{"formula": "cubic BN", "case": "carbon-vacancy pair (CN–VN), charge +1, Cs symmetry, atom: the defect's C, with 4 B as neighbours", "xc": "r2SCAN", "on-site force constant along the stiffest axis (all other atoms fixed) [eV/Å²]": 52.1, "second-largest eigenvalue of the single-atom Hessian (all other atoms frozen) [eV/Å²]": 46.0, "on-site IFC (softest axis, other atoms fixed) [eV/Å²]": 31.1}
{"formula": "monoclinic ZrO2", "case": "silicon-silicon pair (SiZr–SiZr), charge +1, C1 symmetry, atom: the defect's Si with the longer distance to its nearest O, with 6 O as neighbours", "xc": "r2SCAN", "on-site force constant along the stiffest axis (all other atoms fixed) [eV/Å²]": 24.8, "second-largest eigenvalue of the single-atom Hessian (all other atoms frozen) [eV/Å²]": 22.4, "on-site IFC (softest axis, other atoms fixed) [eV/Å²]": 14.9}